Computed values

ErNiGeSi2 (Cmmm) was studied in DFT-r2SCAN (remark: 4f moments left out), where its net magnetization equals 0.0 μ_B/atom. Within DFT-r2SCAN, V$_2$Ru$_3$In(001) (P4/mmm) is found to have a surface energy per unit area of 1.6 J/m^2. Mg3ZnSe4 (I-42m) was studied in DFT-r2SCAN, where its G-modulus equals 20 GPa and its Young's modulus E equals 53 GPa. Ba4InI3 (P2/c) was studied in DFT-HSE06, where its theoretical electronic band gap equals 0.0 eV. Ca$_5$MnO$_6$ (C2/m) was studied in DFT-r2SCAN, where its G-modulus equals 74 GPa and its Young's modulus E equals 185 GPa. ScHfCN (R3m) was studied in DFT-r2SCAN, where its bulk modulus B equals 220 GPa. Within r²SCAN+rVV10, InTaSe$_2$ (P$\bar{6}$m2) (wavelength: 633, thickness: 10) is found to have a b* of 7, a C* value in CIELAB colour space of 8, a total solar absorptance of a smooth, flat surface of 53 %, a visible light transmittance of a film 10 nm thick of 49 %, a width of the hyperbolic energy window of 0.19 eV and a polarised reflectance contrast ΔR at 633 nm of 15 points. Ca$_3$CTe (Pm$\bar{3}$m) was studied in DFT-r2SCAN, where its atomic volume equals 25 Å³ per atom.